hybrid DFT (HSE06) predicts that a •N≡Ga3 dangling bond with the N replaced by S, near the interface of SiO₂ on polar-face GaN (depth 1.1 Å in the GaN, N-polar (0001̄) face against SiO₂, interface 2) (remark: one site in one model; shallow levels aren't counted; the defect moves or rebonds away from this site) has an equilibrium trap charge state with the Fermi level at E_v of GaN of 2 e and a stable charge state for the Fermi level at the GaN conduction band minimum of 0.00 e.
hybrid DFT (HSE06) predicts that an O interstitial near the Al₂O₃/GaN(0001) interface (0.0 Å into the GaN from interface 2, the N face, (000-1), of GaN against Al2O3, bonded to 3 Ga at charge +2, bonded to 3 Al at charge -2) (remark: one site in one model; shallow levels aren't counted; includes a wider rearrangement of the stack; the defect moves or rebonds away from this site; its depth differs with its charge) has an equilibrium trap charge state with the Fermi level at E_v of GaN of 2 e and a stable charge state for the Fermi level at the GaN conduction band minimum of -2 e.
hybrid DFT (HSE06) gives an Ga3-coordinated Se that takes the place of an N dangling-bond atom near the interface of Al₂SiO₅ deposited on GaN(0001) (depth 1.2 Å in the GaN, N-polar (0001̄) face against Al₂SiO₅, interface 2) (remark: one site in one model; shallow levels aren't counted; includes a wider rearrangement of the stack; the carrier is trapped on other atoms nearby) an equilibrium trap charge state with the Fermi level at E_v of GaN of 1 e and a stable charge state for the Fermi level at the GaN conduction band minimum of 0.00 e.
HISS predicts that an N vacancy with added 2 H near the interface of pseudomorphic Al0.25Ga0.75N on GaN(0001) (1.0 Å into the Al0.25Ga0.75N from interface 1, the Ga face, (0001), of GaN against Al0.25Ga0.75N) (remark: one site in one model; shallow levels aren't counted) has an equilibrium trap charge state with the Fermi level at E_v of GaN of 3 e and a stable charge state for the Fermi level at the GaN conduction band minimum of -1 e.